DFT results

CuPt-ordered Ga2PAs, (11-20) slab, 4.0-Å-thick slab by r2SCAN => surface energy σ 0.62 J/m2
hexagonal Hf3Sb [P63/mmc, No. 194], (0001) slab, 5.2-Å-thick slab by PBEsol (remark: doubtful: it includes the strain energy of another functional's geometry) => surface energy σ 1.40 J/m2
orthorhombic SnSiO4 [Cmmm, No. 65], (010) slab, 6.4-Å-thick slab by PET-OMat-S (machine-learned potential) => surface energy σ 0.89 J/m2
orthorhombic AgBiO2 [Pmc21, No. 26], (110) slab, 10.6-Å-thick slab by PBEsol (remark: doubtful: it includes the strain energy of another functional's geometry) => surface energy σ 0.46 J/m2
rhombohedral CuAl [R-3m, No. 166], (11-20) slab, 8.2-Å-thick slab by PBEsol => surface energy σ 1.37 J/m2
MgZnSSe [P3m1], (11-20) surface, 8.1 Å film by LDA (remark: doubtful: it includes the strain energy of another functional's geometry) => surface energy σ 0.45 J/m2
chalcopyrite CuTlSe2, (110) slab, 8.3-Å-thick slab by MACE-MPA-0 (machine-learned potential) => surface energy σ 0.29 J/m2
ferruccite (sodium fluoroborate), (001) slab, 10.3-Å-thick slab by PBEsol => surface energy σ 0.12 J/m2
monoclinic InScN2 [Cm, No. 8], (010) slab, 7.1-Å-thick slab by r2SCAN+D3(BJ)-ATM (remark: doubtful: it includes the strain energy of another functional's geometry) => surface energy σ 1.75 J/m2
orthorhombic HfTiN [Pmn21, No. 31], (100) slab, 6.3-Å-thick slab by PET-OMAD-S (machine-learned potential) => surface energy σ 2.42 J/m2
monoclinic zirconium titanate (ZrTiO4) [P2/c, No. 13], (001) slab, 5.1-Å-thick slab by LDA (remark: doubtful: it includes the strain energy of another functional's geometry) => surface energy σ 1.38 J/m2
Mo [Im-3m], (111) surface, 4.5 Å film by SCAN (remark: doubtful: it includes the strain energy of another functional's geometry) => surface energy σ 3.15 J/m2; vs experiment: Mo (Im-3m): mean surface energy = 1.96 J/m² (solid at melting point)